Computed values

HSE06 gives Cl1 Na1 (space group F-43m) a theoretical energy gap of 6.25 eV. In the lab, Cl1 Na1 (Fm-3m) shows a band gap of 9.1 eV.

r2SCAN gives Cu1 Ga1 Se4 Zn2 (100) (space group I-4) a surface energy per unit area of 0.89 J/m^2.

HSE06 predicts that Gd3 La1 Mo6 O24 (space group P1) has a theoretical energy gap of 4.77 eV.

r2SCAN predicts that perovskite YTiO3 (space group Pnma) has a bulk modulus of 194 GPa. As measured, YTiO3 (Pnma) has a bulk modulus of 163 GPa (GdFeO3-type perovskite, isothermal, from high-pressure compression).

HSE06 predicts that Cu1 Pd1 Rb1 Se5 (space group P21/m) has a theoretical energy gap of 1.78 eV.

r²SCAN+U+rVV10 predicts that Gd1 O8 Rb1 W2 (110) (space group C2/c) has a semilocal EA of 3.52 eV and a semilocal ionisation potential IP = E_vac − E_V of 7.66 eV.

derived from a search for surface states (r²SCAN+rVV10) gives GaAl2P3 (space group Cc) (remark: may differ on a face or cut of like energy) a surface-to-bulk band gap ratio (semilocal DFT) of 73 %.

r²SCAN+rVV10 predicts that CaPr2Te4 (space group I-42d) has a ρ_calc of 6.27 g cm⁻³.

r2SCAN gives the Se(i) defect in C1 N3 Sc8 (space group R-3m) a Se binding energy (one added atom) of 2.87 eV, a relaxation volume Ω_rel of an interstitial selenium atom of 20.8 Å3 and a ΔM_tot of the cell on adding one Se atom of 0.00 μ_B.

r2SCAN predicts that Ba2 La1 O6 Ru1 (space group C2/m) has an E_form of -2.65 eV per atom.

r2SCAN predicts that Al2 Gd1 Ge2 (10-12) (space group P-3m1) has a work function of 4.16 eV.

r²SCAN+rVV10 predicts that Ag8 Cd4 S1 Se8 Si4 Te7 (space group P1) has a ρ_calc of 5.66 g cm⁻³, a formation energy ΔE_cp relative to the most competing phases of 69 meV per atom and an atomisation energy per atom of 3.19 eV per atom.